Calculated properties

Compound  Symmetry  System  Theory  Remark  Result  experiment
OsRuFe6C8  R3  -  vdW-DF-cx  doubtful: the gap is so narrow that the bands may be inverted  mean electron effective mass 1.27 electron masses  -
rhombohedral Li<sub>2</sub>PNbS<sub>6</sub>  R3  -  GGA-PBE  -  lattice constant a 6.320 Å; lattice constant c 19.38 Å; density 2.454 g/cm³; mean distance to the nearest neighbour 2.182 Å; mean distance from Li to its 3 nearest neighbours 2.443 Å  -
C16 FeZr<sub>2</sub> (101) surface  -  4.2 Å thick layer  DFT-LDA  -  work function 3.86 eV  -
NbMoCr2N2  P4mm  (110) surface, 6.4 Å film  GGA-PBE  doubtful  surface energy 1.97 J/m²  -
polar orthorhombic ZrO<sub>2</sub>  -  -  HSE03  -  calculated band gap 5.26 eV  ZrO2 (phase not stated): band gap = 5.8 eV
monoclinic Ag<sub>10</sub>P<sub>2</sub>S<sub>8</sub>ICl<sub>3</sub>  Cm  -  r²SCAN  -  mean electron effective mass 0.24 electron masses  -
C40 VSi<sub>2</sub> (0001) surface  -  6.3 Å thick layer  GGA-PBEsol  -  density of states within about 0.2 eV of the Fermi level 0.803 states/eV per atom; spin polarisation near the Fermi level -3.92 %; largest spin moment on one atom 0.807 μB  -
monoclinic ZnHgCd<sub>3</sub>Te<sub>5</sub> (010) surface  Cm  6.8 Å thick layer  PET-OMAD-S+D3(BJ) (machine-learned potential)  -  surface energy 0.48 J/m²  -